Q: What does HISS give for Hf on Ga's site next to a vacancy of Ga in beta-Ga2O3 (C2/m) (on the Ga site with 4 O neighbours at a mean 1.84 Å and the Ga site with 4 O neighbours at a mean 1.84 Å, net spin 1 μB at charge -1 and 0 μB at charge -2, in a metastable form at charge -2) (remark: it has rearranged away from the named sites; one charge is never the lowest (negative U); such values missed their lab check)?
A: The lattice relaxation energy in charge state -1, starting from the relaxed structure of charge state -2 is 1.41 eV, the Huang–Rhys factor for lattice relaxation after the charge-state change -2 → -1, evaluated in charge state -1 is 36, the effective phonon energy ħΩ in charge state -1, along the -1/-2 configuration coordinate is 34 meV, the lattice relaxation energy in charge state -2, starting from the relaxed structure of charge state -1 is 1.46 eV, the Huang–Rhys factor for lattice relaxation after the charge-state change -1 → -2, evaluated in charge state -2 is 34 and the effective phonon energy ħΩ in charge state -2, along the -1/-2 configuration coordinate is 38 meV.